With ωB97X-D3(BJ), we obtain for the ligand redistribution PtF6(g) + SiH(CH3)3(g) → PtHF5(g) + SiF(CH3)3(g) a r(Pt–F) of the reacting bond in the first reactant of 1.82 Å, a Mayer bond order of the reacting Pt-F bond in the first reactant of 0.93, a Hirshfeld charge of Pt in the first reactant of 1.05 e, a Si–H bond length (reacting bond, second reactant) of 1.49 Å, a MBO(Si–H) for the reacting bond in the second reactant of 0.94 and a silicon partial charge in reactant 2 (Hirshfeld scheme) of 0.36 e.